monoclinic HfO2 (P21/c), Cu on Hf's site, charge -2, spin 1/2, about C1 symmetry, nucleus: Hf with 7 O at 1.99 to 2.27 Å, 3.73 Å from the atom with the most spin
functional: HSE06
remark: hardly checked against measurements for such a metal; the isotropic part lacks core polarization
smallest-magnitude principal value of the ¹⁷⁷Hf hyperfine tensor: 5.23 MHz
hafnium-177 hyperfine interaction tensor eigenvalue with the middle absolute value: 5.41 MHz
largest-magnitude principal value of the ¹⁷⁷Hf hyperfine tensor: 7.08 MHz